Simulation summary

Formula; Space group; Functional; Energy relative to the Pnc2 structure [meV/atom]
vanadium oxytrifluoride; P2₁/c, No. 14; PBE+D3(BJ); -98.24